Simulation summary

r2SCAN-L predicts that TiCuB (space group Cmcm) has an E_form of -0.59 eV/atom.
PET-MAD-S 1.6 (machine-learned potential) gives Nb4Ru4CN3 (space group P-1) an E_form of -0.62 eV/atom.